DFT results

| compound | case | functional | remark | adsorption Gibbs free energy ΔG_ads(T, p) at T = 200 °C and p = 10 Pa, harmonic approximation [eV] | adsorption Gibbs free energy ΔG_ads(T, p) at T = 300 °C and p = 10 Pa, harmonic approximation [eV] | adsorption Gibbs free energy ΔG_ads(T, p) at T = 400 °C and p = 10 Pa, harmonic approximation [eV] |
|---|---|---|---|---|---|---|
| adsorbed SiClF3 on silicon-terminated MoSi2(10-11) (hexagonal polymorph) | - | r²SCAN+rVV10//rev-vdW-DF2 | the same calculation in rev-vdW-DF2 missed its lab check on binding energies | 0.85 | 1.08 | 1.30 |
| RhF5 adsorbed on Rh(111) | - | RPBE//rev-vdW-DF2 | the same calculation in rev-vdW-DF2 missed its lab check on binding energies | -1.79 | -1.50 | -1.22 |
| cyclo[C(CH2CH3)CH2CH2CH2CH] on the Si termination of IrSi(011) (axis setting b < a < c) | - | optB88-vdW//rev-vdW-DF2 | the same calculation in rev-vdW-DF2 missed its lab check on binding energies | 0.13 | 0.42 | 0.71 |
| CH3CH2I adsorbed on the Mo(110) surface | - | rev-vdW-DF2 | this method missed its lab check on binding energies | -0.21 | 0.04 | 0.27 |
| Al(acac)I2 adsorbed on Al/Sc-terminated Al3Sc(111) | acac: acetylacetonate | rev-vdW-DF2 | this method missed its lab check on binding energies | -0.81 | -0.50 | -0.19 |
| WO2F2 adsorbed on the W(110) surface | - | RPBE//rev-vdW-DF2 | the same calculation in rev-vdW-DF2 missed its lab check on binding energies | -0.86 | -0.58 | -0.31 |
| O2 adsorbed on the Co(0001) surface | - | rev-vdW-DF2 | this method missed its lab check on binding energies; some starts fell apart, so it may be short-lived | 0.31 | 0.54 | 0.77 |
| Al(CH3CH(CH2)CH3)2(Me-amd)* on Al–Co-terminated CoAl(110) | Me-amd: N,N'-dimethylacetamidinate | r²SCAN+rVV10//rev-vdW-DF2 | the same calculation in rev-vdW-DF2 missed its lab check on binding energies; the program warned about an electronic state; the slab's lower magnetic state isn't used | -0.72 | -0.36 | 0.00 |
| SiClF3(ads) on NiSi2(111) with Si termination | - | r²SCAN+rVV10//rev-vdW-DF2 | the same calculation in rev-vdW-DF2 missed its lab check on binding energies | 0.87 | 1.09 | 1.32 |
| IrF4 adsorbed on the Ir(111) surface | - | r²SCAN+rVV10//rev-vdW-DF2 | the same calculation in rev-vdW-DF2 missed its lab check on binding energies | -1.65 | -1.39 | -1.13 |
| SiH3I adsorbed at the (011) face of PtSi with Si termination (axis convention b < a < c) | - | optB88-vdW//rev-vdW-DF2 | the same calculation in rev-vdW-DF2 missed its lab check on binding energies | 0.62 | 0.85 | 1.07 |
| cyclo-C(CH2CH3)CH2CH2CH2CH adsorbed on the Ni/Si-terminated NiSi(111) surface | - | r²SCAN+rVV10//rev-vdW-DF2 | the same calculation in rev-vdW-DF2 missed its lab check on binding energies | -0.39 | -0.09 | 0.21 |